Cr3Cs2Se4 (Cm)
functional: r2SCAN meta-GGA
gain of a non-collinear order over the lowest collinear one: 0.0 meV per magnetic atom
gain of a non-collinear order with the crystal held: 0.0 meV per magnetic atom
gain of a non-coplanar order over the lowest flat or collinear one: 0.0 meV per magnetic atom
gain of the lowest order found, collinear or not, over the try's own: 0.0 meV per magnetic atom
net moment per magnetic atom with spins free to turn: 0.00 μB
magnetisation with spins free to turn: 0.00 T

Cu2OF2 (Fddd)
functional: r2SCAN+U+rVV10
largest atomic moment: 0.72 μB
magnetisation: 0.00 T
lead of parallel spins over the best other order: -14 meV per magnetic atom

CaCuO2 (Cmcm)
functional: r2SCAN+U
shear modulus: 52 GPa
Young's modulus: 135 GPa

calcium metagermanate wollastonite (P-1)
functional: r2SCAN meta-GGA
bulk modulus: 88 GPa
expt.: bulk modulus 82 GPa (wollastonite)